DFT results

Task: estimate the r2SCAN with semicore states result for an O atom (bonded to 1 In and 2 Ga at 1.82 to 2.18 Å) in reduced-density amorphous InGaZnO4 (ρ = 5.53 g cm⁻³) (melt-quench model no. 1, without defects) (remark: such values missed their lab check; a learned potential made the glass).
Answer: ¹⁷O C_Q 5.00 MHz